Simulation summary

C15 NbCr2 [Fd-3m], tin atom occupying a chromium lattice site, 1 in 16 by DFT-HSE06 -> ΔE_sub -0.88 eV